With PET-OMat-S+D3(BJ) (machine-learned potential), we obtain for rhombohedral LiCdTeI (R3m, no. 160) (remark: without LO-TO splitting) a highest Γ-point phonon frequency of 316 1/cm.